First-principles data

Compound & Symmetry & System & Theory & Remark & Result \\
\hline
La-Y-Au compound LaY$_{4}$Au & No. 123 & - & optB86b-vdW & - & electronic density of states near the Fermi level (within about 0.2 eV) 1.501 states/eV per atom \\
Ta-Ag-Co compound TaAgCo$_{4}$ & No. 216 & with the lattice vectors of TaRhCo$_{4}$ & r2SCAN & - & electronic density of states near the Fermi level (within about 0.2 eV) 1.039 states/eV per atom; electron spin polarization in an energy window around E$_{F}$ -59.74 %; max. atomic spin moment m$_{s}$ 1.669 μB \\
MoB$_{3}$ (molybdenum boride) & No. 166 & - & LDA & - & electronic density of states near the Fermi level (within about 0.2 eV) 0.115 states/eV per atom \\
SnGe5 & P3m1 & at 3 GPa & r2SCAN & - & electronic density of states near the Fermi level (within about 0.2 eV) 0.025 states/eV per atom \\
TiNbWN$_{3}$ (titanium niobium tungsten nitride) & No. 8 & - & HSE06 & - & electronic density of states near the Fermi level (within about 0.2 eV) 0.030 states/eV per atom \\
Gd3ScO & Pm-3m & - & HISS & not the ground state & electronic density of states near the Fermi level (within about 0.2 eV) 0.375 states/eV per atom; electron spin polarization in an energy window around E$_{F}$ 37.62 %; Voigt–Reuss–Hill shear modulus 44.18 GPa; modulus of elasticity (Hill average) 109.8 GPa; second-order elastic constant C$_{11}$ 108.3 GPa; second-order elastic constant C$_{12}$ 52.50 GPa \\
SrPd$_{2}$As$_{2}$ (strontium palladium arsenide) & No. 139 & - & SCAN & - & electronic density of states near the Fermi level (within about 0.2 eV) 0.379 states/eV per atom \\
Au2SnSTe2 & P3m1 & on the lattice of In2SnSTe2 & SG4 & doubtful: a control may not isolate what it is meant to, or may not be quite as described & electronic density of states near the Fermi level (within about 0.2 eV) 0.556 states/eV per atom \\
Mo-Pt compound MoPt$_{2}$ & No. 71 & uniaxially strained by -0.5% along [100] & r2SCAN+rVV10 & - & electronic density of states near the Fermi level (within about 0.2 eV) 0.598 states/eV per atom; mean magnitude of the group velocity on the Fermi surface 5.424 10⁵ m/s \\
Ca$_{4}$La$_{2}$AlInO$_{2}$ & No. 139 & - & HSE06 & - & electronic density of states near the Fermi level (within about 0.2 eV) 0.130 states/eV per atom \\
CoNi5 & P4/mmm & +1.6% uniaxial strain along [110] & PBEsol & - & electronic density of states near the Fermi level (within about 0.2 eV) 1.387 states/eV per atom; electron spin polarization in an energy window around E$_{F}$ -75.80 %; max. atomic spin moment m$_{s}$ 1.717 μB; E$_{strain}$ 1.612 meV atom⁻¹; tension-positive uniaxial stress 3.089 GPa \\
In3NPAs & P3m1 & - & LDA & - & electronic density of states near the Fermi level (within about 0.2 eV) 0.121 states/eV per atom \\